Fd-3m silicon host with manganese impurities at 3.12% occupancy of the Si site (1.5×10²¹ cm⁻³), periodic charge-neutral doping, pristine r2SCAN lattice constants, SOC not included | r²SCAN (remark: not checked against measurements; its carriers are neither clearly free nor bound; the valence band edge is ill-defined) | computed centroid of the second-lowest majority-spin impurity band in the band gap, measured from the valence band maximum: 0.46 eV | computed onset of the second-lowest majority-spin impurity band in the band gap above the VBM: 0.19 eV | computed top of the second-lowest majority-spin impurity band in the gap above the valence band edge: 0.90 eV | occupancy of the second-lowest majority-spin band of impurity states in the forbidden gap: 10 % | percentage of the second-lowest majority-spin gap impurity band residing on the Mn atom: 28 % | fraction of the second-lowest majority-spin in-gap impurity band localized on the neighbors of Mn: 28 %
InAlP2 (P-4m2) at a substitutional C doping level of 1.4×10²¹/cm³ (12.5% of Al positions), ordered alloy host, neutral periodic dopants, undoped r2SCAN lattice kept, Wyckoff site symmetry m, no SOC | HSE06 on r2SCAN geometries (remark: not checked against measurements; another form is close in energy, and other methods may prefer it; the valence band edge is ill-defined) | computed centroid of the second-lowest majority-spin impurity band in the band gap, measured from the valence band maximum: 2.20 eV | computed onset of the second-lowest majority-spin impurity band in the band gap above the VBM: 1.76 eV | computed top of the second-lowest majority-spin impurity band in the gap above the valence band edge: 2.32 eV | occupancy of the second-lowest majority-spin band of impurity states in the forbidden gap: 0.0 % | percentage of the second-lowest majority-spin gap impurity band residing on the C atom: 11 % | fraction of the second-lowest majority-spin in-gap impurity band localized on the neighbors of C: 26 %
2H-WS2 (P63/mmc) with a substitutional Mn_W density of 7.7×10²⁰ cm⁻³ (4.17% of the W sublattice), layered bulk, q = 0 dopants in a periodic supercell, cell fixed at the host r2SCAN+rVV10 lattice, dopant site mm2, spin-orbit coupling not included | TASK on r2SCAN+rVV10 geometries (remark: not checked against measurements; another form is close in energy, and other methods may prefer it; the valence band edge is ill-defined) | computed centroid of the second-lowest majority-spin impurity band in the band gap, measured from the valence band maximum: 0.61 eV | computed onset of the second-lowest majority-spin impurity band in the band gap above the VBM: 0.50 eV | computed top of the second-lowest majority-spin impurity band in the gap above the valence band edge: 0.69 eV | occupancy of the second-lowest majority-spin band of impurity states in the forbidden gap: 0.0 % | percentage of the second-lowest majority-spin gap impurity band residing on the Mn atom: 30 % | fraction of the second-lowest majority-spin in-gap impurity band localized on the neighbors of Mn: 30 %